formula  space group  functional  remark  enthalpy of mixing ΔH_mix from the Fm-3m end members Ba₂ZnTeO₆ and Sr₂ZnTeO₆ [meV per atom]
BaSrZnTeO₆  #216  revPBE  doubtful: it includes the strain energy of another functional's geometry  5.149